Computed values

## β-Ga2O3 (010) surface without adsorbates, Si atom (in H5Si2; bonded to 3 H and Si) of reacted Si2H6 (split into H5Si2 (on O) and H (on Ga)), adsorption density 0.73 nm⁻²
HSE06 ΔSCF on r2SCAN+rVV10 geometries results
remark: not checked against measurements; the surface is metastable, as it has a lower form; other products may be lower
Si 2p3/2 binding energy shift relative to Si bonded to 3 H and Si in gas-phase Si2H6: 0.36 eV